Crystal  Symmetry  System  Functional  Remark  Result
RuSrSi2  -  (010)-oriented film, ~8 Å thick, indexed on the ordered crystal's axes, outermost Ru replaced by Os  HSE06  -  computed band-gap energy 0.00 eV
1T-TiSe2  P-3m1  Y substituting for Ti, 1 in 9  HSE06+D3(BJ)  doubtful: it includes the strain energy of another functional's geometry  substitution energy -0.41 eV
Al5B2N7  R3m  Si substituting for B (site 2 of 2), 25% Si  HSE06  -  computed largest energy gap near the Fermi level 1.330 eV; computed occupied-unoccupied gap 0.000 eV
Mn10FeCoNi8  I4/m  -  PET-OMat-S (machine-learned potential)  -  atomic volume 12.2 Å³/atom
Co2Sc2Si  No. 15  -  TASK  -  near-Fermi-level density of states (DOS, window half-width ≈ 0.2 eV) 0.784 states/eV per atom
Y12Ni6Sn  Im-3  neutral Sn-on-Ni antisite, 38-atom cell, from the pure elements  AM05  doubtful: it includes the strain energy of another functional's geometry  ΔEf -0.22 eV
BiLaO2IBr  No. 44  -  HSE06+D3  -  strong-absorption onset (α = 10 μm⁻¹) 4.174 eV; optical reflectance for 589 nm light 15.59 %; n(589 nm) 2.305; absorption index k at 589 nm 0.000; n(193 nm) 2.354; absorption index k at 193 nm 1.321
NbGeAs  P4/nmm  (100) surface, 5.3 Å film  LDA  -  computed band-gap energy 0.00 eV
Ga5NiU  No. 123  neutral Ni-on-Ga antisite (12-fold site), 28-atom host supercell  PBEsol  not the ground state  avg. 1NN radial relaxation around the defect (+ outward, − inward) -0.056 Å; displacement d_max of the most displaced host atom 0.088 Å
SnS2  I41/amd  Be substituting for Sn, 1 in 8  WC  doubtful: it includes the strain energy of another functional's geometry  substitution energy 1.44 eV
Sn2Ge3C  No. 44  -  r²SCAN  -  near-Fermi-level density of states (DOS, window half-width ≈ 0.2 eV) 0.111 states/eV per atom
AlIn2NAs2(11-20) surface  No. 156  3.9 Å thick layer  PBEsol  -  valence band maximum below the vacuum level 5.42 eV
GaZn2NO2  No. 36  -  r2SCAN+D4  -  me* 0.19 mₑ
Bi2Sr4O(100) surface  No. 107  9.9 Å thick layer  r²SCAN  -  average nearest-neighbor distance 2.823 Å; separation of the film's two opposite outermost atomic planes 7.994 Å; minimum interatomic distance 2.441 Å
Pt5Ge(110) surface  No. 12  4.5 Å thick layer  HSE06  -  near-Fermi-level density of states (DOS, window half-width ≈ 0.2 eV) 0.711 states/eV per atom
GaInSe3  No. 12  freestanding sheet, 2-layer-thick film  r2SCAN+D3(BJ)  -  conduction band minimum below the vacuum level 5.01 eV
Pt7V  No. 139  -  PBEsol  -  bulk modulus B 282 GPa
MoWTa2O11  No. 160  freestanding sheet, 1-layer  r2SCAN+rVV10  -  average nearest-neighbor distance 1.806 Å; thickness between the outermost atoms 9.114 Å; lattice parameter along the a axis 5.670 Å
MoAs2  No. 12  Mo-site Ca, x_Ca = 16.7%  r²SCAN  -  near-Fermi-level density of states (DOS, window half-width ≈ 0.4 eV) 0.331 states/eV per atom
CoRh  No. 141  -  PBEsol  -  E_f 0.08 eV atom⁻¹
ZrHfCN(11-20) surface  No. 156  4.8 Å thick layer  BEEF-vdW  doubtful: it includes the strain energy of another functional's geometry  surface energy per unit area 2.86 J/m²
Ti2Rh3Cu  P-3m1  (10-10) surface, 3.7 Å film  r2SCAN+SOC  -  near-Fermi-level density of states (DOS, window half-width ≈ 0.2 eV) 0.886 states/eV per atom
Cu2La2O5(100) surface  No. 55  10.8 Å thick layer  HSE06  -  near-Fermi-level density of states (DOS, window half-width ≈ 0.2 eV) 0.261 states/eV per atom
Ru3TiP2(010) surface  No. 26  13.6 Å thick layer  r²SCAN  -  work function Φ 3.98 eV